Relaxed structures from a DFT study of interstitial H near the interface of amorphous HfO2 on amorphous Al2O3

They can include metastable forms and reference structures, such as a clean host or a free molecule. Learned potentials proposed many of the starting structures, and made any amorphous part.

A periodic cell (Al52HHf40O158, charge +1), relaxed in r2SCAN:
251
Lattice="11 0 0 0 11 0 0 0 23.3476" pbc="T T T"
Al 3.313 7.168 0.026
O 0.762 4.521 0.15
Hf 0.056 6.56 0.247
Hf 1.208 9.512 0.335
Hf 4.703 2.292 0.442
O 2.433 0.178 0.531
O 9.679 3.084 0.51
O 3.759 5.461 0.539
O 7.12 7.268 0.613
Hf 8.181 1.846 0.81
Hf 4.526 9.993 0.979
Hf 8.073 8.945 1.093
O 1.748 7.619 1.175
O 10.054 8.23 1.153
O 4.43 7.832 1.332
O 8.602 10.985 1.476
O 7.486 4.985 1.581
O 0.996 1.943 1.676
Hf 5.372 5.822 1.839
O 6.322 9.826 1.814
O 4.419 1.148 2.013
O 5.073 3.759 1.954
O 10.195 5.644 2.014
Hf 0.08 3.772 2.145
O 0.88 9.884 2.344
O 7.077 1.773 2.63
Hf 2.35 0.725 2.749
O 3.436 9.935 2.656
O 1.656 4.414 3.035
Hf 2.907 7.996 3.072
Hf 10.675 8.354 3.139
O 8.456 9.045 3.172
Hf 8.446 5.271 3.32
O 3.923 6.282 3.329
Hf 7.394 10.898 3.368
O 9.548 3.482 3.526
O 6.605 6.469 3.487
Hf 5.292 2.63 3.656
O 1.183 7.192 3.704
O 3.484 1.823 4.135
O 9.427 6.972 4.172
O 7.09 3.979 4.338
O 1.257 0.869 4.438
O 8.967 0.569 4.496
O 4.507 4.22 4.607
Hf 2.609 5.157 4.588
Hf 7.466 7.94 4.726
O 6.365 9.762 4.733
Hf 8.389 2.522 5.042
O 3.214 8.521 4.965
O 10.776 9.168 4.974
O 6.452 1.571 5.164
Hf 10.766 0.115 5.474
O 1.905 3.514 5.558
Hf 5.716 5.559 5.609
O 7.75 6.058 5.738
O 5.76 7.588 5.859
O 1.326 6.049 6.031
Hf 4.644 9.284 6.015
O 4.178 0.266 6.087
Hf 2.628 1.631 6.081
O 10.05 5.085 6.097
Hf 10.53 7.184 6.062
O 10.297 2.099 6.19
O 8.585 8.609 6.218
O 3.817 5.857 6.458
O 1.427 0.026 6.822
O 8.105 3.178 6.909
O 4.332 2.814 6.993
Hf 0.631 4.133 6.985
Hf 5.655 1.247 7.175
O 0.921 8.207 7.295
O 9.909 10.632 7.407
O 7.733 0.834 7.522
O 6.274 5.007 7.495
Hf 8.415 5.125 7.45
Hf 2.558 6.954 7.624
Hf 7.925 9.844 7.567
O 5.883 10.124 7.688
O 1.592 2.435 7.834
O 9.604 6.924 7.845
O 3.696 8.699 7.835
Hf 9.427 1.811 8.075
Hf 0.663 9.931 8.333
O 10.061 3.836 8.402
O 1.497 5.34 8.384
Hf 4.873 4.037 8.587
O 3.868 0.799 8.678
O 5.997 2.371 8.923
O 4.117 5.903 9.287
O 0.007 0.797 9.369
O 8.387 9.254 9.362
Hf 4.281 9.929 9.409
O 8.355 5.506 9.515
Hf 2.209 1.651 9.592
O 3.184 3.508 9.679
O 2.125 10.338 9.744
Hf 9.425 7.367 9.842
O 2.221 7.316 9.922
O 10.991 8.687 9.899
O 8.931 2.203 10.018
O 5.791 8.453 10.005
Hf 2.195 5.238 10.258
Hf 9.569 4.133 10.45
O 5.843 10.956 10.43
O 0.766 3.815 10.561
O 5.603 3.993 10.796
Hf 5.553 1.909 10.866
Hf 4.536 7.131 10.861
O 10.503 6.069 11.004
Hf 7.227 9.6 11.048
O 3.641 8.951 11.23
Hf 10.22 0.798 11.265
O 3.675 1.498 11.257
Hf 1.532 8.865 11.324
O 8.364 7.875 11.484
O 1.234 1.485 11.609
O 8.269 0.257 11.749
O 8.25 4.449 12.028
Al 6.512 4.759 12.044
O 3.195 5.946 11.998
O 6.136 6.502 12.026
O 10.179 2.774 12.143
O 10.969 10.099 12.081
Al 0.926 3.233 12.225
Al 2.72 1.207 12.742
O 6.461 2.028 12.69
Al 10.734 6.287 12.764
O 1.108 7.45 12.823
H 9.536 2.925 12.922
Al 7.473 7.35 12.967
O 6.831 9.111 12.997
O 0.615 4.781 13.127
O 2.105 10.46 13.208
Al 8.078 1.229 13.31
O 2.248 2.92 13.378
O 9.052 6.352 13.558
Al 2.732 6.601 13.623
O 4.225 0.635 13.659
O 9.838 0.754 13.65
O 6.566 4.575 13.841
Al 0.331 10.646 13.867
Al 8.337 4.616 13.981
O 3.519 8.192 13.993
O 8.728 2.839 14.119
Al 5.602 1.535 14.199
Al 3.552 10.007 14.262
O 4.362 5.868 14.472
O 7.012 0.465 14.552
Al 1.524 4.087 14.706
O 6.742 7.302 14.734
Al 6.808 9.69 14.679
O 0.864 1.175 14.911
Al 10.258 2.083 14.956
Al 4.874 7.53 15.021
Al 5.368 4.612 15.124
O 1.944 5.834 15.079
O 10.793 9.619 15.199
O 5.156 9.485 15.295
O 5.214 2.809 15.373
O 10.836 3.777 15.37
O 8.206 9.167 15.624
O 8.414 5.169 15.781
O 3.039 10.777 15.783
Al 8.193 7.303 15.892
O 2.409 3.183 15.998
Al 2.2 1.326 16.058
O 9.965 7.063 16.203
O 9.576 1.2 16.299
Al 10.242 5.172 16.444
Al 9.295 10.393 16.369
Al 0.048 8.441 16.499
O 4.295 7.341 16.688
Al 2.276 6.257 16.82
O 5.841 4.887 16.873
Al 4.333 10.294 17.001
Al 5.489 2.403 17.147
O 1.617 7.92 17.148
O 5.28 0.731 17.262
O 7.236 2.842 17.339
Al 7.626 4.654 17.332
O 0.721 5.5 17.355
O 7.354 7.155 17.483
Al 8.478 1.635 17.58
O 10.347 9.692 17.629
O 8.003 10.952 17.625
O 2.486 1.542 17.761
Al 2.538 3.383 17.794
Al 5.607 7.621 17.818
O 9.57 4.374 17.93
O 3.191 5.173 17.906
O 5.529 9.341 18.029
O 2.961 10.067 18.211
O 4.41 3.162 18.415
Al 4.904 4.979 18.461
Al 2.114 8.653 18.688
Al 6.88 10.225 18.728
O 1.16 3.54 18.949
Al 0.154 5.05 19.038
O 9.123 2.048 19.132
O 7.606 5.116 19.071
O 5.327 6.583 19.182
Al 10.694 10.373 19.24
Al 2.689 0.503 19.265
Al 8.008 6.957 19.278
O 9.734 6.861 19.5
O 7.66 8.839 19.522
O 0.856 0.63 19.561
Al 8.816 3.837 19.589
O 0.675 8.982 19.673
O 3.066 7.92 19.944
O 1.123 6.256 19.965
O 6.707 0.431 20.091
Al 1 2.306 20.203
O 2.753 1.995 20.294
O 5.357 4.438 20.275
Al 3.98 3.213 20.402
O 9.447 10.778 20.392
Al 8.268 1.28 20.541
O 10.264 4.231 20.543
Al 0.003 7.552 20.46
O 3.789 10.649 20.545
Al 2.694 6.316 20.785
O 7.841 3.045 20.869
Al 5.723 6.091 20.994
O 7.278 6.964 21.018
O 2.988 4.539 21.128
Al 3.989 8.892 21.144
Al 7.258 8.704 21.235
Al 5.293 0.313 21.263
O 5.076 2.245 21.426
O 5.675 9.376 21.54
Al 6.389 3.494 21.654
O 4.33 6.975 21.723
O 0.486 2.425 21.912
Al 9.552 10.631 22.142
O 0.069 8.096 22.168
O 8.486 1.015 22.315
Al 10.383 3.881 22.352
O 6.382 5.101 22.427
O 1.946 6.362 22.432
O 8.399 9.312 22.445
O 9.45 5.55 22.719
O 3.127 8.976 22.782
Al 2.514 4.575 22.906
O 0.091 10.964 22.885
O 5.189 0.397 23.041
O 2.837 2.812 23.235
Al 1.359 1.565 23.282
O 6.632 2.73 23.307
Al 7.781 5.743 23.32

A periodic cell (Al52HHf40O158, net moment 1 μB), relaxed in r2SCAN:
251
Lattice="11 0 0 0 11 0 0 0 23.3476" pbc="T T T"
Al 7.766 5.701 -0.001
O 0.746 4.503 0.135
Hf 0.035 6.546 0.198
Hf 4.689 2.269 0.429
Hf 1.29 9.426 0.413
O 9.68 3.062 0.523
O 3.753 5.435 0.506
O 2.475 0.153 0.645
O 7.13 7.246 0.602
Hf 8.183 1.826 0.832
Hf 4.398 9.974 1.032
O 10.088 8.251 1.144
Hf 8.048 8.933 1.09
O 1.719 7.466 1.162
O 4.397 7.827 1.312
O 8.601 10.972 1.497
O 7.468 4.963 1.603
O 0.975 1.917 1.699
O 6.303 9.82 1.775
O 5.065 3.765 1.929
Hf 5.298 5.822 1.873
O 10.177 5.658 2.028
O 4.454 1.211 2.053
Hf 0.056 3.755 2.123
O 1.045 9.681 2.477
O 7.11 1.784 2.674
Hf 2.401 0.722 2.802
O 3.62 10.039 2.931
O 1.659 4.388 2.976
Hf 2.824 8.119 2.983
Hf 10.669 8.196 3.133
O 8.416 8.995 3.161
Hf 8.418 5.255 3.334
O 3.856 6.343 3.286
Hf 7.331 10.859 3.335
O 9.524 3.469 3.521
O 6.572 6.454 3.506
Hf 5.269 2.663 3.649
O 1.187 7.064 3.718
O 3.448 1.885 4.14
O 9.402 6.942 4.207
O 7.051 3.966 4.346
O 1.226 0.838 4.433
O 8.916 0.493 4.489
O 4.471 4.305 4.527
Hf 2.531 5.242 4.484
Hf 7.447 7.935 4.735
O 6.319 9.732 4.72
Hf 8.359 2.462 4.996
O 3.152 8.4 5.005
O 10.77 9.089 4.966
O 6.396 1.563 5.168
Hf 10.73 0.053 5.451
O 1.85 3.563 5.507
Hf 5.725 5.557 5.571
O 7.75 6.036 5.72
O 5.711 7.559 5.863
Hf 2.555 1.65 6.038
Hf 4.574 9.279 5.955
O 4.089 0.249 6.086
O 10.251 2.023 6.126
O 10.097 5.123 6.123
O 1.392 6.094 6.085
Hf 10.56 7.207 6.097
O 8.537 8.623 6.231
O 3.871 5.63 6.691
O 1.367 0.021 6.822
O 4.243 2.784 6.819
O 8.146 3.181 6.855
Hf 0.686 4.191 6.996
Hf 5.59 1.252 7.16
Hf 8.425 5.115 7.438
O 0.92 8.215 7.356
O 9.86 10.627 7.41
O 7.672 0.845 7.529
O 6.32 4.99 7.464
Hf 7.868 9.85 7.58
Hf 2.587 6.973 7.681
O 5.831 10.135 7.663
O 1.594 2.46 7.806
O 3.696 8.711 7.845
O 9.579 6.951 7.85
Hf 9.403 1.787 8.016
Hf 4.666 4.169 8.264
O 10.106 3.797 8.375
O 1.486 5.38 8.449
Hf 0.626 9.955 8.353
O 3.885 0.86 8.696
O 5.882 2.56 8.796
O 4.093 5.946 9.294
O 10.985 0.848 9.353
O 8.357 9.242 9.367
Hf 4.282 9.984 9.402
O 8.401 5.473 9.512
Hf 2.159 1.686 9.607
O 3.232 3.513 9.628
O 2.107 10.374 9.722
O 8.842 2.211 9.944
Hf 9.416 7.357 9.852
O 10.982 8.677 9.925
O 2.251 7.333 9.979
O 5.77 8.493 10.012
Hf 2.244 5.219 10.303
O 5.866 0.024 10.393
Hf 9.665 4.065 10.363
O 0.852 3.742 10.517
Hf 5.434 2.035 10.711
Hf 4.487 7.203 10.855
O 5.418 4.021 10.991
O 10.501 6.012 10.987
Hf 7.213 9.646 11.053
O 3.617 1.483 11.229
O 3.626 9.024 11.238
Hf 10.171 0.866 11.262
Hf 1.506 8.915 11.355
O 8.377 7.889 11.506
O 1.217 1.439 11.615
O 8.266 0.258 11.755
O 8.066 4.283 11.926
O 10.121 2.769 12.041
H 7.889 3.331 12.012
O 3.22 5.966 12.022
O 6.111 6.567 12.052
O 10.95 10.124 12.086
Al 0.848 3.173 12.215
Al 6.324 4.835 12.151
O 6.468 2.043 12.588
Al 2.7 1.198 12.728
Al 10.742 6.242 12.735
O 1.087 7.447 12.819
Al 7.471 7.369 12.973
O 6.822 9.124 13.001
O 0.663 4.771 13.074
O 2.096 10.442 13.207
Al 8.09 1.276 13.306
O 2.219 2.898 13.356
O 9.032 6.197 13.467
O 4.218 0.644 13.631
Al 2.721 6.613 13.627
O 9.813 0.76 13.654
O 6.582 4.61 13.893
Al 0.308 10.669 13.852
O 3.525 8.193 13.993
Al 5.603 1.573 14.107
Al 8.351 4.56 14.099
O 8.601 2.811 14.236
Al 3.557 10.016 14.248
O 6.985 0.493 14.513
O 4.372 5.868 14.483
Al 1.51 4.075 14.665
O 6.769 7.303 14.738
Al 6.807 9.734 14.669
O 0.841 1.192 14.884
Al 10.196 2.112 14.899
Al 4.887 7.538 15.02
O 1.937 5.824 15.064
Al 5.359 4.611 15.159
O 10.788 9.635 15.193
O 10.795 3.816 15.307
O 5.161 9.49 15.291
O 5.214 2.804 15.351
O 8.197 9.197 15.628
O 8.406 5.191 15.828
O 3.046 10.787 15.765
Al 8.176 7.344 15.932
Al 2.176 1.323 16.033
O 2.376 3.184 15.982
O 9.955 7.076 16.168
O 9.606 1.215 16.304
Al 10.226 5.17 16.44
Al 9.313 10.414 16.364
Al 0.048 8.448 16.481
O 4.317 7.35 16.685
Al 2.248 6.233 16.806
O 5.851 4.877 16.888
Al 4.342 10.287 16.989
Al 5.495 2.381 17.13
O 1.614 7.904 17.12
O 5.286 0.716 17.285
O 0.702 5.486 17.342
O 7.235 2.828 17.358
Al 7.631 4.629 17.36
O 7.351 7.167 17.507
Al 8.504 1.64 17.585
O 10.351 9.685 17.625
O 8.019 10.96 17.629
O 2.484 1.528 17.735
Al 2.534 3.363 17.779
Al 5.604 7.621 17.836
O 9.569 4.333 17.922
O 3.186 5.16 17.877
O 5.544 9.341 18.04
O 2.961 10.049 18.18
O 4.402 3.148 18.389
Al 4.893 4.961 18.455
Al 2.127 8.63 18.661
Al 6.9 10.224 18.736
O 1.16 3.519 18.939
Al 0.153 5.028 19.029
O 9.142 2.028 19.148
O 7.627 5.105 19.088
Al 2.7 0.485 19.241
O 5.326 6.557 19.176
Al 10.711 10.352 19.241
Al 8.026 6.952 19.283
O 0.872 0.611 19.545
O 9.756 6.822 19.451
O 7.709 8.843 19.52
Al 8.828 3.815 19.603
O 0.693 8.955 19.651
O 1.148 6.237 19.917
O 3.093 7.889 19.897
O 6.739 0.413 20.116
Al 1.012 2.283 20.204
O 2.764 1.975 20.271
O 5.37 4.407 20.253
Al 3.994 3.185 20.387
Al 0.017 7.518 20.422
O 9.498 10.76 20.426
O 10.279 4.225 20.54
O 3.799 10.628 20.509
Al 8.307 1.248 20.57
Al 2.712 6.289 20.754
O 7.87 3.018 20.891
Al 5.742 6.065 20.983
O 7.282 6.965 20.999
O 2.996 4.507 21.104
Al 3.998 8.867 21.11
Al 7.283 8.706 21.232
Al 5.292 0.276 21.27
O 5.09 2.218 21.41
O 5.686 9.358 21.489
Al 6.402 3.459 21.651
O 4.337 6.941 21.698
O 0.479 2.394 21.91
O 0.012 8.029 22.12
Al 9.626 10.607 22.182
O 8.55 0.997 22.342
Al 10.373 3.849 22.349
O 6.399 5.069 22.402
O 1.94 6.328 22.382
O 8.414 9.316 22.451
O 9.419 5.489 22.723
O 3.094 8.927 22.699
Al 2.5 4.545 22.883
O 0.174 10.948 22.938
O 5.102 0.358 23.041
O 2.816 2.777 23.224
Al 1.331 1.503 23.312
O 6.631 2.683 23.305
Al 3.302 7.135 23.34

A periodic cell (Al52HHf40O158, net moment 1 μB), relaxed in r2SCAN:
251
Lattice="11 0 0 0 11 0 0 0 23.3476" pbc="T T T"
Al 7.78 5.737 0.007
Al 3.307 7.176 0.029
O 0.758 4.525 0.151
Hf 0.045 6.562 0.266
Hf 1.197 9.518 0.332
Hf 4.702 2.3 0.44
O 2.423 0.181 0.52
O 9.676 3.083 0.512
O 3.758 5.468 0.531
O 7.099 7.258 0.64
Hf 8.172 1.844 0.81
Hf 4.511 10.006 0.985
Hf 8.05 8.952 1.101
O 1.735 7.624 1.178
O 10.022 8.216 1.159
O 4.419 7.843 1.333
O 8.593 10.979 1.462
O 7.481 4.974 1.605
O 0.996 1.95 1.672
Hf 5.365 5.831 1.849
O 6.302 9.834 1.829
O 5.064 3.762 1.943
O 4.401 1.142 1.998
O 10.184 5.626 2.015
Hf 0.066 3.77 2.158
O 0.85 9.897 2.33
O 7.04 1.76 2.581
O 3.409 9.936 2.656
Hf 2.344 0.735 2.75
O 1.646 4.431 3.031
Hf 2.885 7.997 3.085
Hf 10.644 8.386 3.145
O 8.435 9.047 3.177
O 3.897 6.282 3.312
Hf 8.437 5.25 3.359
Hf 7.366 10.91 3.397
O 9.54 3.456 3.534
O 6.587 6.452 3.501
Hf 5.298 2.628 3.647
O 1.149 7.221 3.717
O 3.486 1.829 4.122
O 9.422 6.966 4.161
O 7.084 3.942 4.349
O 1.262 0.856 4.439
O 8.981 0.553 4.46
O 4.515 4.228 4.59
Hf 2.623 5.135 4.592
Hf 7.471 7.924 4.732
O 6.374 9.738 4.762
O 3.227 8.5 4.973
O 10.76 9.167 4.985
O 6.455 1.512 5.083
Hf 8.394 2.485 5.075
Hf 10.771 0.117 5.489
O 1.904 3.49 5.529
Hf 5.726 5.538 5.629
O 7.767 6.015 5.712
O 5.772 7.563 5.877
O 1.355 6.03 6.038
Hf 10.573 7.159 6.041
Hf 4.649 9.258 6.046
O 4.185 0.24 6.055
Hf 2.642 1.615 6.086
O 10.072 5.035 6.06
O 10.272 2.05 6.2
O 8.597 8.555 6.229
O 3.83 5.825 6.484
O 1.426 0.015 6.82
O 8.097 3.171 6.919
O 4.37 2.81 6.952
Hf 0.658 4.113 6.985
Hf 5.65 1.214 7.168
O 7.718 0.808 7.346
O 0.949 8.203 7.295
Hf 8.444 5.096 7.439
O 9.906 10.58 7.422
O 6.3 5.019 7.513
Hf 7.926 9.809 7.552
Hf 2.571 6.936 7.657
O 5.876 10.112 7.699
O 1.655 2.442 7.795
O 9.696 6.836 7.821
O 3.709 8.682 7.863
Hf 9.38 1.715 8.109
Hf 0.659 9.925 8.343
O 10.118 3.759 8.381
O 1.498 5.329 8.404
O 3.864 0.781 8.635
Hf 4.88 4.028 8.574
O 5.993 2.356 8.908
O 8.226 8.887 9.225
O 0.057 0.9 9.324
O 4.12 5.901 9.288
Hf 4.289 9.942 9.433
O 8.411 5.445 9.508
Hf 2.19 1.656 9.593
O 3.208 3.502 9.653
O 2.114 10.335 9.743
Hf 9.435 7.291 9.814
O 2.239 7.303 9.947
O 10.971 8.679 9.895
O 8.767 2.254 9.957
O 5.771 8.476 10.057
Hf 2.226 5.211 10.281
Hf 9.7 4.039 10.365
O 5.895 10.951 10.394
O 0.843 3.74 10.526
O 5.568 3.981 10.801
Hf 4.515 7.17 10.85
Hf 5.594 1.885 10.855
O 10.529 5.981 10.993
Hf 7.357 9.642 10.99
Hf 10.126 0.776 11.216
O 3.71 1.464 11.217
Hf 1.497 8.885 11.34
O 3.605 8.973 11.251
O 8.452 7.879 11.51
O 1.259 1.415 11.582
O 8.19 0.32 11.863
O 10.118 2.702 12.012
O 8.131 4.293 11.965
O 3.228 5.929 12.015
O 6.148 6.505 12.021
H 8.098 3.333 12.082
Al 6.365 4.767 12.103
O 10.943 10.099 12.105
Al 0.844 3.123 12.205
Al 2.727 1.19 12.698
O 6.456 2.122 12.706
Al 10.744 6.217 12.738
O 1.098 7.415 12.812
Al 7.486 7.366 12.94
O 6.867 9.119 12.96
O 0.633 4.724 13.091
O 2.104 10.452 13.22
O 2.231 2.881 13.346
Al 8.118 1.289 13.389
O 9.041 6.209 13.491
O 4.242 0.636 13.624
Al 2.725 6.606 13.613
O 9.816 0.745 13.72
O 6.573 4.596 13.879
Al 0.318 10.679 13.86
O 3.519 8.191 13.995
Al 8.347 4.582 14.11
Al 5.599 1.558 14.184
Al 3.566 10.016 14.248
O 8.635 2.835 14.265
O 4.375 5.866 14.483
O 6.985 0.49 14.563
Al 6.82 9.713 14.632
Al 1.513 4.077 14.657
O 6.768 7.317 14.724
O 0.858 1.206 14.902
Al 10.226 2.122 14.929
Al 4.886 7.54 15.01
O 1.938 5.831 15.061
Al 5.362 4.61 15.16
O 10.808 9.645 15.209
O 5.17 9.488 15.275
O 5.212 2.8 15.408
O 10.818 3.822 15.358
O 8.204 9.204 15.625
O 8.405 5.205 15.838
O 3.081 10.823 15.77
Al 8.179 7.357 15.92
Al 2.194 1.351 16.033
O 2.399 3.205 15.98
O 9.955 7.088 16.184
O 9.635 1.234 16.336
Al 9.316 10.431 16.356
Al 10.243 5.195 16.453
Al 0.046 8.46 16.494
O 4.292 7.343 16.675
Al 2.274 6.266 16.798
O 5.843 4.901 16.896
Al 4.333 10.31 17.003
O 1.616 7.931 17.14
Al 5.504 2.391 17.181
O 5.311 0.716 17.369
O 7.243 2.86 17.383
Al 7.621 4.673 17.369
O 0.718 5.528 17.359
O 7.339 7.18 17.497
Al 8.513 1.667 17.588
O 10.338 9.696 17.632
O 8.015 10.99 17.62
O 2.493 1.557 17.741
Al 2.533 3.394 17.776
Al 5.589 7.624 17.819
O 3.185 5.178 17.888
O 9.582 4.396 17.953
O 5.508 9.339 18.021
O 2.946 10.079 18.196
O 4.404 3.171 18.419
Al 4.888 4.986 18.467
Al 2.106 8.663 18.682
Al 6.842 10.281 18.688
O 1.161 3.55 18.942
Al 0.163 5.057 19.038
O 7.616 5.148 19.097
Al 2.682 0.517 19.249
O 9.147 2.067 19.152
O 5.303 6.589 19.181
Al 10.684 10.382 19.238
Al 8.001 7.003 19.285
O 0.849 0.644 19.542
O 9.721 6.912 19.512
O 7.634 8.889 19.502
Al 8.823 3.859 19.607
O 0.677 8.999 19.679
O 3.059 7.934 19.94
O 1.116 6.273 19.966
O 6.7 0.452 20.092
Al 0.99 2.313 20.197
O 2.744 2.004 20.286
O 5.35 4.449 20.278
Al 3.969 3.223 20.402
O 9.446 10.784 20.399
Al 8.267 1.289 20.54
Al 0.001 7.573 20.471
O 3.778 10.662 20.534
O 10.274 4.252 20.555
Al 2.689 6.33 20.789
O 7.836 3.056 20.865
Al 5.723 6.108 20.994
O 7.256 7.009 21.003
O 2.977 4.55 21.122
Al 3.977 8.906 21.143
Al 7.244 8.748 21.213
Al 5.282 0.326 21.26
O 5.066 2.257 21.425
O 5.658 9.396 21.537
Al 6.386 3.507 21.651
O 4.322 6.985 21.72
O 0.482 2.429 21.908
O 0.067 8.108 22.18
Al 9.537 10.635 22.15
O 8.475 1.023 22.31
Al 10.382 3.888 22.363
O 6.399 5.118 22.417
O 1.938 6.37 22.433
O 8.379 9.319 22.447
O 9.441 5.556 22.729
O 3.116 8.982 22.778
Al 2.509 4.584 22.906
O 0.08 10.971 22.884
O 5.183 0.404 23.039
O 2.835 2.819 23.227
Al 1.355 1.572 23.28
O 6.629 2.741 23.296
